We ran r2SCAN-D4//ωB97X-D3(BJ) on the gas-phase dissociation SiCl3(NEt2) → SiCl2(NEt2) + Cl (remark: not checked against measurements) and found that its bond dissociation energy at 0 K is 4.60 eV. We ran r2SCAN-D4//PBE0-D3(BJ) on the gas-phase reaction Ru(C5Me5)2 → Ru(C5Me5) + C5Me5 (remark: not checked against measurements) and found that its bond dissociation enthalpy at 298 K is 563.2 kJ/mol.